VFeSb in F-43m / HSE06 hybrid DFT / computed band-gap energy 0.00 eV
BaAu2SnSe4 in C2221 / HSE06 hybrid DFT / computed smallest direct band-gap energy E_g,dir 1.55 eV / computed band-gap energy (incl. SOC) 1.48 eV
NaSc2HfTaN5 in Cm / r2SCAN meta-GGA / magnetic moment per atom 0.00 μ_B/atom
ordered K1.25Li0.75BaMgH6 in R3m / a fit to the RPA's screening (on r²SCAN's bands) / screening wave vector 1.19 Å⁻¹
SrVTeO6 in P312 / r²SCAN (on a learned potential's structures, which DFT didn't relax again where its forces were small, with any size correction from that potential's own relaxations) / E_m (Cu_i, lowest-barrier path) 0.39 eV
Ca33Mn4SnO38 in R3 / r²SCAN+U / ΔH_f -3.08 eV atom⁻¹
K2RuH6 in Fm-3m / HSE06 hybrid DFT / computed band-gap energy 2.62 eV
KTi6Ru6Al2Bi2 in Pmm2 / r2SCAN meta-GGA / volume 18.3 Å³/atom
Pt2Cu in P-3m1 / RPA on RPBE's orbitals, for r²SCAN's lowest face / surface energy γ (RPA) 1.54 J/m2
RbBa4TaNb12O22 in I4mm / r2SCAN meta-GGA / magnetic moment per atom 0.00 μ_B/atom
CoAlSi in Pnma / r2SCAN meta-GGA / calculated density 4.65 g/cc / energy relative to competing phases 119 meV/atom / atomization energy per atom 4.64 eV atom⁻¹ / density of states at the Fermi level 0.61 per eV per atom
LuHfC2 in R-3m / r2SCAN meta-GGA / volume 13.5 Å³/atom